Computed values

cubic AgPdYMg (F-43m), (110) face, 16.8 Å film
functional: r²SCAN
mean distance to the nearest neighbour: 2.851 Å
distance between the film's outermost nuclei: 14.79 Å
shortest distance between two atoms: 2.753 Å

Li2ZrO3 (Cmmm), (010) surface, 9.5 Å film
functional: HSE06
mean distance to the nearest neighbour: 2.011 Å
distance between the film's outermost nuclei: 7.465 Å
shortest distance between two atoms: 1.902 Å

tetragonal Ir3MoTi4 (I4/mmm), (100) face, 6.6 Å film
functional: r²SCAN
mean distance to the nearest neighbour: 2.626 Å
distance between the film's outermost nuclei: 4.465 Å
shortest distance between two atoms: 2.559 Å

RuNb3, (010)-oriented film, about 9 Å thick ({110} on the underlying cubic axes), with Mo for the outermost Nb
functional: PBEsol
mean distance to the nearest neighbour: 2.612 Å
height between the outermost atoms: 6.592 Å
distance from a replaced site to the nearest atom of the rest of the film: 2.637 Å

Li3YAs2, (10-10) film, about 11 Å thick (on the ordered crystal's own axes), with In for the outermost Li
functional: PBEsol
mean distance to the nearest neighbour: 2.612 Å
height between the outermost atoms: 10.62 Å
distance from a replaced site to the nearest atom of the rest of the film: 2.764 Å

RhMo2Ta3, (010)-oriented film, about 13 Å thick ({110} on the underlying cubic axes), with W for the outermost Mo
functional: PBEsol
mean distance to the nearest neighbour: 2.709 Å
height between the outermost atoms: 11.10 Å
distance from a replaced site to the nearest atom of the rest of the film: 2.659 Å

orthorhombic V3SiC (Pnma), (001) face, 22.2 Å film
functional: r²SCAN
mean distance to the nearest neighbour: 2.085 Å
distance between the film's outermost nuclei: 21.04 Å
shortest distance between two atoms: 1.916 Å

tetragonal Zn2CdO3 (I4/mmm), (110) face, 6.7 Å film
functional: r²SCAN
mean distance to the nearest neighbour: 2.115 Å
distance between the film's outermost nuclei: 4.833 Å
shortest distance between two atoms: 2.037 Å

rhombohedral AlCu5Co (R3m), (11-20) face, 3.8 Å film
functional: r²SCAN
mean distance to the nearest neighbour: 2.422 Å
distance between the film's outermost nuclei: 3.090 Å
shortest distance between two atoms: 2.110 Å

Sn2Pd8Pt, (001)-oriented film, about 12 Å thick (on the ordered crystal's own axes), with Cu for the outermost Pd
functional: PBEsol
mean distance to the nearest neighbour: 2.601 Å
height between the outermost atoms: 10.07 Å
distance from a replaced site to the nearest atom of the rest of the film: 2.527 Å

monoclinic Mo2WNbC2 (P21), (001) face, 6.1 Å film
functional: r²SCAN
mean distance to the nearest neighbour: 2.077 Å
distance between the film's outermost nuclei: 4.596 Å
shortest distance between two atoms: 2.017 Å

VMo2 (Cmcm), (001) surface, 13.0 Å film
functional: r²SCAN
mean distance to the nearest neighbour: 2.625 Å
distance between the film's outermost nuclei: 10.84 Å
shortest distance between two atoms: 2.576 Å

orthorhombic Ga2STe2 (Imm2), (100) face, 10.3 Å film
functional: HSE06
mean distance to the nearest neighbour: 2.363 Å
distance between the film's outermost nuclei: 9.434 Å
shortest distance between two atoms: 2.208 Å

monoclinic Ga3Ag3Ca (P21/m), (010) face, 8.7 Å film
functional: r²SCAN
mean distance to the nearest neighbour: 2.681 Å
distance between the film's outermost nuclei: 7.057 Å
shortest distance between two atoms: 2.555 Å

ZrTiB4 (P6/mmm), (11-20) surface, 9.3 Å film
functional: r²SCAN
mean distance to the nearest neighbour: 1.975 Å
distance between the film's outermost nuclei: 7.990 Å
shortest distance between two atoms: 1.705 Å

tetragonal In2CuAu6 (P42/mnm), (001) face, 4.0 Å film
functional: r²SCAN
mean distance to the nearest neighbour: 2.667 Å
distance between the film's outermost nuclei: 3.350 Å
shortest distance between two atoms: 2.574 Å